{"compound": "sinoite (Si2N2O)", "system": "F on the O site complexed with a Si vacancy defect (F_O–v_Si), charge -1, spin 1, about C1 symmetry, nucleus: Si with 1 O at 1.63 Å and 3 N at 1.69 to 1.74 Å, 1.69 Å from the atom with the most spin", "method": "DD-PBE0 on HSE06 geometries", "remark": "the isotropic part lacks core polarization", "isotropic ²⁹Si hyperfine parameter A_iso [MHz]": 15.7, "A_dip(²⁹Si) (A∥ = A_iso + 2A_dip) [MHz]": -1.22}